Calculated properties

When Lu$_{5}$W$_{2}$N$_{5}$ (space group I4/mmm) (compare: mixture) is calculated with RPBE, the band gap in RPBE is 0.00 eV.
When Ti$_{2}$OsO$_{6}$ (space group Pbcn) is calculated with r2SCAN meta-GGA, the bulk modulus is 238 GPa.